Calculated properties

formula  space group  case  method  result  experiment
SrVF6  R-3m  spins alternating (0001) planes  PBEsol  theoretical density 4.148 g/cm³; average nearest-neighbor distance 1.948 Å  -
MoNi$_2$Cu  P4/mmm  -  r2SCAN  theoretical density 9.609 g/cm³; average nearest-neighbor distance 2.515 Å; unit cell dimension a 2.615 Å; unit-cell parameter c 6.999 Å; average nearest-neighbor distance at the 12-coordinate Cu site 2.527 Å  -
BAl$_2$P$_2$As  P3m1  -  HSE06  theoretical density 3.068 g/cm³; average nearest-neighbor distance 2.187 Å; unit cell dimension a 3.684 Å; unit-cell parameter c 18.57 Å; average nearest-neighbor distance at the 4-coordinate B site 2.170 Å  -
MgCdSe2  I-42d  -  HSE06  theoretical density 4.428 g/cm³; average nearest-neighbor distance 2.598 Å; unit cell dimension a 6.041 Å; unit-cell parameter c 12.11 Å; average nearest-neighbor distance at the 4-coordinate Cd site 2.660 Å  -
Pb$_2$HgSTeSe  Cm  -  PBEsol  theoretical density 8.523 g/cm³; average nearest-neighbor distance 2.851 Å; unit cell dimension a 21.70 Å; b lattice parameter 4.179 Å; unit-cell parameter c 7.705 Å; lattice angle β of the conventional cell 107.8 deg  -
In$_4$AlNSb$_4$  R3m  -  r2SCAN  theoretical density 5.497 g/cm³; average nearest-neighbor distance 2.559 Å; unit cell dimension a 4.388 Å; unit-cell parameter c 53.65 Å; mean distance between the N site and its first-shell neighbors 1.849 Å  -
Li$_4$HfS$_4$  I$\bar{4}$2m  -  PBEsol  theoretical density 2.907 g/cm³; average nearest-neighbor distance 2.413 Å; unit cell dimension a 5.961 Å; unit-cell parameter c 10.76 Å; average nearest-neighbor distance at the 4-coordinate Hf site 2.351 Å  -
CaLaPd$_2$Pb$_2$  P$\bar{3}$m1  -  r2SCAN  theoretical density 9.171 g/cm³; average nearest-neighbor distance 2.974 Å; unit cell dimension a 4.848 Å; unit-cell parameter c 7.172 Å; average nearest-neighbor distance at the 3-coordinate Pd site 2.799 Å  -
C$_{12}$H$_{32}$N$_2$S$_9$  C2  -  rVV10  theoretical density 1.293 g/cm³; average nearest-neighbor distance 1.207 Å; unit cell dimension a 12.50 Å; b lattice parameter 8.178 Å; unit-cell parameter c 12.62 Å; lattice angle β of the conventional cell 101.1 deg  -
TaNb5Ir2  P-4m2  -  r2SCAN  theoretical density 12.54 g/cm³; average nearest-neighbor distance 2.646 Å; unit cell dimension a 5.139 Å; unit-cell parameter c 5.165 Å; average nearest-neighbor distance at the 14-coordinate Ta site 2.988 Å  -
ordered Ge$_{0.5}$Sn$_{2.5}$N$_4$  F$\bar{4}$3m  -  PBEsol  theoretical density 7.291 g/cm³; average nearest-neighbor distance 2.055 Å; unit cell dimension a 8.917 Å; mean distance between the Sn site and its first-shell neighbors 2.165 Å  -
CaSc$_2$FeSe$_6$  R$\bar{3}$  -  r2SCAN  theoretical density 4.443 g/cm³; average nearest-neighbor distance 2.627 Å; unit cell dimension a 6.871 Å; unit-cell parameter c 18.09 Å; average nearest-neighbor distance at the 4-coordinate Se site 2.722 Å  -
Mg2SnO4  I-42d  -  PBEsol  theoretical density 4.157 g/cm³; average nearest-neighbor distance 1.968 Å; unit cell dimension a 7.286 Å; unit-cell parameter c 6.962 Å; average nearest-neighbor distance at the 4-coordinate Sn site 1.968 Å  Mg2SnO4 (Fd-3m): density 4.74 g/cm³
Sr2CaRhS6  P21/c  -  r2SCAN  theoretical density 3.759 g/cm³; average nearest-neighbor distance 2.520 Å; unit cell dimension a 5.842 Å; b lattice parameter 7.202 Å; unit-cell parameter c 12.06 Å; lattice angle β of the conventional cell 117.3 deg  -
C$_5$H$_6$N$_2$S$_5$  P$\bar{1}$  -  HSE06+D3  theoretical density 1.593 g/cm³; average nearest-neighbor distance 1.306 Å; unit cell dimension a 7.432 Å; b lattice parameter 7.833 Å; unit-cell parameter c 10.49 Å; mean distance between the S site and its first-shell neighbors 1.496 Å  -
ordered Si$_{0.5}$Ge$_{0.5}$S$_2$  C2  -  HSE06  theoretical density 2.702 g/cm³; average nearest-neighbor distance 2.158 Å; unit cell dimension a 11.29 Å; b lattice parameter 17.68 Å; unit-cell parameter c 7.980 Å; lattice angle β of the conventional cell 135.0 deg  -
AuSnBi  I4mm  -  r2SCAN+rVV10  theoretical density 11.71 g/cm³; average nearest-neighbor distance 2.998 Å  -
Bi$_4$O$_3$Te$_3$  R3m  -  r2SCAN+D3(BJ)  theoretical density 8.696 g/cm³; average nearest-neighbor distance 2.688 Å; unit cell dimension a 3.955 Å; unit-cell parameter c 53.58 Å; mean distance between the O site and its first-shell neighbors 2.613 Å  -
MnCaNa2P2O8  P-3m1  -  HSE06  theoretical density 3.338 g/cm³; average nearest-neighbor distance 1.734 Å; unit cell dimension a 5.323 Å; unit-cell parameter c 6.709 Å; average nearest-neighbor distance at the 6-coordinate Ca site 2.554 Å  -
SiAsH$_6$F  R3m  -  HSE06+D3  theoretical density 1.559 g/cm³; average nearest-neighbor distance 1.519 Å; unit cell dimension a 5.202 Å; unit-cell parameter c 17.46 Å; average nearest-neighbor distance at the 3-coordinate As site 1.556 Å  -
CaCd$_2$AsSb  P3m1  -  PBEsol  theoretical density 5.956 g/cm³; average nearest-neighbor distance 2.839 Å; unit cell dimension a 4.511 Å; unit-cell parameter c 7.303 Å; mean distance between the Cd site and its first-shell neighbors 2.925 Å  -
VRuCoPd  Pmmm  -  r2SCAN  theoretical density 10.35 g/cm³; average nearest-neighbor distance 2.566 Å; unit cell dimension a 3.614 Å; b lattice parameter 3.644 Å; unit-cell parameter c 3.865 Å; average nearest-neighbor distance at the 12-coordinate Pd site 2.623 Å  -
Al2PN  Amm2  -  r2SCAN+rVV10  theoretical density 2.689 g/cm³; average nearest-neighbor distance 1.929 Å; unit cell dimension a 3.637 Å; b lattice parameter 5.621 Å; unit-cell parameter c 5.977 Å; mean distance between the Al site and its first-shell neighbors 1.864 Å  -
Ga$_3$Sb$_4$BN$_8$  P3m1  -  r2SCAN  theoretical density 5.696 g/cm³; average nearest-neighbor distance 1.955 Å; unit cell dimension a 3.169 Å; unit-cell parameter c 27.46 Å; average nearest-neighbor distance at the 4-coordinate Sb site 2.366 Å  -